Simulation summary

Task: estimate the r2SCAN+rVV10, harmonic result for TeF₆ (tellurium(VI) fluoride) (space group Pnma).
Answer: minimum phonon frequency at wave vectors that double the primitive cell (r2SCAN with dispersion correction, imaginary frequencies given as negative) 22.9 cm-1, highest optical phonon frequency at the Gamma point calculated with r2SCAN without LO/TO splitting 749 cm-1, lowest zone-centre optical mode frequency calculated with r2SCAN (negative if imaginary) 36 cm-1, r²SCAN mean phonon frequency 333 cm-1, zero-point energy (r2SCAN) 61.9 meV/atom and ratio of the upper to the lower edge of the first phononic band gap (r2SCAN with van der Waals correction, 1 if gapless) 1.97